| formula | symmetry | functional | formation energy [eV/atom] |
|---|---|---|---|
| Na$_4$Br$_3$F | #221 | DFT-PBEsol | -1.8 |